near-interfacial V_O defect containing 2 added H atoms, a-HfO2 on a-InGaZnO4, in the amorphous InGaZnO4, 6.3 Å away from interface 1 / DFT (r2SCAN) (remark: one site in one model; a nearby site is lower; a lower state of another sort isn't counted; a lower structure may be missing; the passivant doesn't stay bonded at the defect; includes a wider rearrangement of the stack; its depth differs with its charge; not checked against measurements) / total binding energy with respect to 2 isolated H atoms (positive = stable), with the charge state held at +2: 5.68 eV
O vacancy with added 2 H near the interface of SiO2 on the polar faces of 4H-SiC, 2.6 Å into the amorphous SiO2 from interface 1, the Si face (0001) of 4H-SiC against SiO2 / HISS (remark: one site in one model; not checked against measurements) / total binding energy with respect to 2 isolated H atoms (positive = stable), with the charge state held at 0: 5.09 eV / binding energy (positive if bound) relative to 2 free H atoms (Fermi level at mid-gap of 4H-SiC): 5.09 eV / binding energy (positive if bound) relative to 2 free H atoms (Fermi level at the CBM of 4H-SiC): 5.09 eV
S vacancy with 2 H atoms added near the interface between amorphous HfO2 and monolayer MoS2, 1.5 Å from interface 1 in monolayer MoS2 / HSE06+D3(BJ) (remark: one site in one model; its depth differs with its charge; not checked against measurements) / total binding energy with respect to 2 isolated H atoms (positive = stable), with the charge state held at 0: 6.39 eV / binding energy (positive if bound) relative to 2 free H atoms (Fermi level at the CBM of monolayer MoS2): 5.58 eV
oxygen vacancy with 2 added hydrogen atoms near the interface of Al2O3 on Ga-terminated GaAs(001), 0.1 Å into the amorphous Al2O3 from interface 1, the upper cation-terminated (001) face of GaAs against Al2O3 / hybrid DFT (HSE06) (remark: one site in one model; includes a wider rearrangement of the stack; not checked against measurements) / total binding energy with respect to 2 isolated H atoms (positive = stable), with the charge state held at +1: 3.56 eV / total binding energy with respect to 2 isolated H atoms (positive = stable), with the charge state held at 0: 4.38 eV / total binding energy with respect to 2 isolated H atoms (positive = stable), with the charge state held at -2: 5.28 eV
an O vacancy with added 2 H near the interface of amorphous HfO2 on amorphous SiO2, 2.7 Å into the amorphous HfO2 from interface 1 / DFT (r2SCAN) (remark: one site in one model; includes a wider rearrangement of the stack; a lower structure may be missing; the passivant doesn't stay bonded at the defect; not checked against measurements) / total energy gain from adding 2 free H atoms, with the Fermi level at the top of the valence band of amorphous HfO2: 8.55 eV
an In vacancy with added 2 H near the interface of amorphous HfO2 on amorphous In2O3, 0.8 Å into the amorphous In2O3 from interface 1 / DFT (r2SCAN) (remark: one site in one model; includes a wider rearrangement of the stack; not checked against measurements) / total energy gain from adding 2 free H atoms, with the Fermi level at the top of the valence band of amorphous In2O3: 9.21 eV
O vacancy with added 2 H near the interface of SiO2 on Si0.75Ge0.25(001) strained to Si, 0.3 Å deep in Si0.75Ge0.25, measured from interface 1 / hybrid DFT (HSE06) (remark: one site in one model; not checked against measurements) / total binding energy with respect to 2 isolated H atoms (positive = stable), with the charge state held at 0: 4.95 eV / energy gained on binding 2 isolated hydrogen atoms, Fermi level at the VBM of Si0.75Ge0.25: 4.95 eV / binding energy relative to 2 atomic H (positive if bound), Fermi level at the center of the Si0.75Ge0.25 bandgap: 4.95 eV / binding energy of 2 H atoms with respect to free atoms, positive for bound, Fermi level at the Si0.75Ge0.25 conduction-band edge: 4.95 eV